At the r2SCAN meta-GGA level, scandium hafnium indium nitride (ScHf<sub>2</sub>InN) [#123] shows a field gradient Vzz (N) of 1.21 ×10²¹ V/m², a field gradient's asymmetry (N) of 0.00, a quadrupole coupling size (N) of 0.600 MHz and a highest NQR line (N) of 0.450 MHz.